r2SCAN meta-GGA run on wurtzite InN [P63mc], neutral In vacancy, 36-atom cell finished: mean outward shift of the defect site's first shell of neighbours = 0.227 Å, largest shift of a host atom = 0.266 Å
r2SCAN meta-GGA run on ordered Ga0.6Al0.4P0.4Sb0.6 [Cm, #8], neutral point defect Ga_Al (next to 3 P and 1 Sb), simulation box of 30 atoms finished: mean outward shift of the defect site's first shell of neighbours = 0.002 Å, largest shift of a host atom = 0.008 Å
r2SCAN meta-GGA run on Ga2CaO4 [Fd-3m, #227], neutral point defect V_Ga, simulation box of 28 atoms finished: mean outward shift of the defect site's first shell of neighbours = 0.240 Å, largest shift of a host atom = 0.319 Å
r2SCAN meta-GGA run on Nb2Cs5S4Br9 [Immm, #71], neutral point defect V_Br (site 3 of 3), simulation box of 40 atoms finished: mean outward shift of the defect site's first shell of neighbours = 0.186 Å, largest shift of a host atom = 0.563 Å
r2SCAN meta-GGA run on PdTl2Br4 [P4/mmm, #123], neutral point defect Br_Tl, simulation box of 28 atoms finished: mean outward shift of the defect site's first shell of neighbours = 0.106 Å, largest shift of a host atom = 0.122 Å
r2SCAN meta-GGA run on Ga2Cu3Y [Cmmm, #65], neutral point defect V_Y, simulation box of 36 atoms finished: mean outward shift of the defect site's first shell of neighbours = -0.046 Å, largest shift of a host atom = 0.241 Å
r2SCAN meta-GGA run on Sn3Pd12Ti [P4/mmm, #123], neutral point defect V_Pd (site 5 of 5), simulation box of 32 atoms finished: mean outward shift of the defect site's first shell of neighbours = -0.033 Å, largest shift of a host atom = 0.082 Å
r2SCAN meta-GGA run on SnIn3Ag10Sb2 [Pm, #6], neutral point defect In_Ag (site 3 of 10), simulation box of 32 atoms finished: mean outward shift of the defect site's first shell of neighbours = 0.049 Å, largest shift of a host atom = 0.142 Å
r²SCAN+rVV10 run on CdPbSe2 [R3m, #160], neutral point defect V_Pb, simulation box of 28 atoms finished: mean outward shift of the defect site's first shell of neighbours = -0.318 Å, largest shift of a host atom = 0.352 Å
r2SCAN meta-GGA run on TiPd9Al2 [P4/mmm], neutral Ti vacancy, 48-atom cell finished: mean outward shift of the defect site's first shell of neighbours = 0.011 Å, largest shift of a host atom = 0.348 Å
r2SCAN meta-GGA run on Ni4Zr3Si4 [Immm, #71], neutral point defect V_Zr (12-fold site), simulation box of 33 atoms finished: mean outward shift of the defect site's first shell of neighbours = -0.043 Å, largest shift of a host atom = 0.150 Å
r2SCAN meta-GGA run on TiMo2GaC2 [P63/mmc], neutral Ga-on-Ti antisite, 48-atom cell finished: mean outward shift of the defect site's first shell of neighbours = 0.007 Å, largest shift of a host atom = 0.036 Å